Computed values

HSE06 hybrid DFT gives a substitutional Cd impurity at the Au site in TiAu4 (space group C2/m, no. 12) (sublattice concentration 1/24) (remark: doubtful: the average over energy may be far from the value at the Fermi level itself, and can even change the other way) a density of states N(E) averaged over approximately E_F ± 0.4 eV of 0.503 states/eV per atom. DFT-LDA predicts that NbSi (space group P213, no. 198) has a density of states N(E) averaged over approximately E_F ± 0.4 eV of 0.522 states/eV per atom. rVV10 gives MnFe2Pd4Ni5 (space group P4/mmm, no. 123) a density of states N(E) averaged over approximately E_F ± 0.4 eV of 0.928 states/eV per atom, a spin polarization near E_F of -38.39 % and a max. atomic spin moment m_s of 3.256 μ_B. optPBE-vdW gives Ti4Co7Ge6 (space group Im-3m, no. 229) a density of states N(E) averaged over approximately E_F ± 0.4 eV of 0.779 states/eV per atom. DFT-LDA gives a neutral Sn-site vacancy in Sc3SnO (space group Pm-3m, no. 221) (35 atoms/cell) a density of states N(E) averaged over approximately E_F ± 0.4 eV of 0.851 states/eV per atom. HSE06 hybrid DFT predicts that a substitutional Co impurity at the Pt site in Y5Pt2Ag (space group Fmmm, no. 69) (sublattice concentration 1/8) has a density of states N(E) averaged over approximately E_F ± 0.4 eV of 0.809 states/eV per atom. DFT-LDA gives CaCd2SbBr3 (space group P4/mmm, no. 123) a density of states N(E) averaged over approximately E_F ± 0.4 eV of 0.247 states/eV per atom. MN12-SX predicts that a substitutional Pb impurity at the Sb site in CdSb2 (space group P-3m1, no. 164) (sublattice concentration 1/18) has a density of states N(E) averaged over approximately E_F ± 0.4 eV of 0.364 states/eV per atom. HSEsol gives a substitutional Ge impurity at the Al site (next to 6 Al, 1 Co, 1 Cu and 4 W) in W4CoCuAl10 (space group Pmmm, no. 47) (doped with 5% germanium) a density of states N(E) averaged over approximately E_F ± 0.4 eV of 0.137 states/eV per atom, a spin polarization near E_F of -10.35 %, a M_tot per cell of 3.862 μ_B and a max. atomic spin moment m_s of 1.894 μ_B. GGA-PBEsol gives La8As3NS3 (space group R-3m, no. 166) a density of states N(E) averaged over approximately E_F ± 0.4 eV of 0.617 states/eV per atom. GGA-PBEsol gives RuAg6Ir2 (space group Immm, no. 71) a density of states N(E) averaged over approximately E_F ± 0.4 eV of 0.935 states/eV per atom. HSE06 hybrid DFT gives Chevrel phase CaMo6S8 a density of states N(E) averaged over approximately E_F ± 0.4 eV of 0.386 states/eV per atom.